nickel monosilicide (space group Pnma, orthorhombic), bound I–vacancy pair, with the vacancy on the Si site, by r2SCAN (remark: not checked against measurements; the lowest interstitial has a host atom off its site, which may take a high barrier to reach; the small cell strains the interstitial, raising its energy) => log₁₀ cv for 50% I trapping at 100 °C (cv in vacancies per host atom) -59.4, log₁₀ cv for 50% I trapping at 400 °C (cv in vacancies per host atom) -32.9, log₁₀ cv for 50% I trapping at 800 °C (cv in vacancies per host atom) -20.5